When monoclinic C14H24N2NiO15P4 (space group #15) (biaxially strained by +2% in the (001) plane) is calculated with optB86b-vdW+U, the total magnetic moment per atom is 0.03 μB per atom.